[PBEsol] K2CdSnS4 [No. 82] (remark: doubtful: the cell is unstable against strain in DFT): c11 = 58.12 GPa, c12 = 21.68 GPa, c13 = 19.27 GPa, c33 = 19.34 GPa, c44 = 9.94 GPa
[HSE06] TiCu2Pt2 [No. 139] (remark: doubtful: the cell is unstable against strain in DFT): c11 = 160.7 GPa, c12 = 202.5 GPa, c13 = 146.1 GPa, c33 = 366.8 GPa, c44 = 92.00 GPa
[PBEsol] Zr4N3 [No. 166] (remark: doubtful: the cell is unstable against strain in DFT): c11 = 389.9 GPa, c12 = 121.7 GPa, c13 = 126.6 GPa, c33 = 369.1 GPa, c44 = -120.0 GPa
[PBEsol] NbIr2 [No. 139] (remark: doubtful: the cell is unstable against strain in DFT): c11 = 244.6 GPa, c12 = 383.6 GPa, c13 = 218.7 GPa, c33 = 462.1 GPa, c44 = 93.02 GPa